First-principles data

V_O + 2 F near the a-HfO₂/a-InGaZn₄O₇ interface (1.8 Å from interface 1 on the amorphous InGaZn₄O₇ side) was studied in HISS (remark: one site in one model; shallow levels aren't counted), where its Fermi-level-independent charge state in the band gap of amorphous InGaZn₄O₇ equals 0.00 e.